compound; space group; system; method; remark; result
rutile GeO2; P42/mnm; Sb on Ge's site next to a vacancy of Ge, charge -3, atom: O with 1 Ge at 1.77 Å and 1 Sb at 1.86 Å, 1.9 Å from the defect; r²SCAN ΔSCF; such values missed their lab check; "binding-energy shift of the O 1s photoemission peak from its position in the defect-free material -2.10 eV; initial-state term of ΔE_B(O 1s) (defective minus perfect crystal) -2.21 eV; screening contribution to the O 1s binding-energy shift with respect to the pristine crystal 0.11 eV"
amorphous In-Zn oxide (In:Zn = 1:3); -; "O atom (neighbours Zn at 2.06 Å (which has 4 O), Zn at 2.08 Å (4 O), In at 2.13 Å (4 O), In at 2.17 Å (5 O); 2.64 Å from the defect) at an O vacancy holding one H (charge +1; as H on metal; the missing O was bonded to 1 In and 3 Zn; nearest metals Zn at 1.7 Å, Zn at 2.2 Å, In at 2.2 Å, Zn at 2.5 Å and Zn at 3.2 Å)"; HSE06 ΔSCF on r²SCAN geometries; "not checked against measurements; a learned potential made the glass; without the cell's charged background, about 0.2 eV higher per unit of positive charge"; E_B(O 1s) − ⟨E_B(O 1s, defect-free film)⟩ 0.60 eV
hydroxylated (111) surface of bixbyite-type In2O3 with a bridging OH coverage of 3.4 nm⁻²; -; "O atom (in CHO2; bonded to C, and to In of the surface; accepting an H bond from O; one of 2 alike) of reacted HCOOH (split into CHO2 (on In) and H (on O)), θ = 0.56 nm⁻²"; HSE06 ΔSCF on r²SCAN+rVV10 geometries; "not checked against measurements; other products may be lower"; O 1s core-level shift (CLS) from the line of O bound to C in gas-phase HCOOH -2.36 eV
monoclinic HfO2(001)/amorphous SiO2 stack; -; "O atom (bonded to 3 Hf at 2.02 to 2.07 Å; 2.3 Å from the defect's centre; 6.0 Å into the monoclinic HfO2 from the interface) at interstitial H (charge -1; 4.5 Å into the monoclinic HfO2 from the interface) in a stack"; HSE06 ΔSCF; "atoms' shifts narrowly missed their lab check; one small model of the interface"; O 1s XPS peak shift on the binding-energy scale, measured from the mean position inside the defect-free monoclinic-phase HfO2 -0.45 eV
amorphous Ga-Zn-O with Ga:Zn = 2:1; -; O atom (of those within 4 Å) whose 1s level changes most at interstitial H (charge -1); LAK ΔSCF on r²SCAN geometries; "not checked against measurements; a learned potential made the glass; without the cell's charged background, about 0.2 eV higher per unit of positive charge; some sites include a lasting rearrangement of the glass; most sites probably have a lower form"; mean O 1s binding-energy shift of the 4 sites coordinated by 1 Ga and 2 Zn, referenced to the mean for O in the defect-free film -0.73 eV
amorphous Al2O3 film on bixbyite-phase In2O3(001); -; "O atom (bonded to 1 W at 1.77 Å and 1 In at 2.19 Å with an angle of 147°; bonded to the added W; 0.6 Å into the bixbyite In2O3 from the interface) at W on In's site with added H (charge +3; spin moment 1 μB; at the interface) in a stack"; PBEsol ΔSCF on HSE06 geometries; "atoms' shifts narrowly missed their lab check; one small model of the interface; the mean of any spin-split line; includes a wider rearrangement of the stack"; XPS binding-energy shift of O 1s from the same atom's defect-free value 1.87 eV
non-crystalline Al2O3 layer over a non-crystalline InGaZnO4 underlayer; -; "O atom (bonded to 3 Ga at 1.88 to 1.98 Å; 2.3 Å from the defect's centre; 4.1 Å into the amorphous InGaZnO4 from the interface) at N on O's site with added H (charge +5; spin moment 1 μB; 3.7 Å into the amorphous InGaZnO4 from the interface) in a stack"; HSE06 ΔSCF; "atoms' shifts narrowly missed their lab check; one small model of the interface; the mean of any spin-split line; includes a wider rearrangement of the stack; an unsure alignment; atoms move off their sites"; core-level shift (CLS) of O 1s from its mean binding energy inside the pristine (defect-free) amorphous InGaZnO4 1.75 eV
amorphous In-Zn-O with In:Zn = 1:2; -; O atom (neighbours Zn at 1.95 Å (which has 4 O), In at 2.09 Å (6 O), Zn at 2.18 Å (5 O), In at 2.19 Å (5 O)), quenched sample no. 4, free of defects; HSE06 ΔSCF on r²SCAN geometries; "not checked against measurements; a learned potential made the glass"; E_B(O 1s) − ⟨E_B(O 1s, defect-free film)⟩ -0.47 eV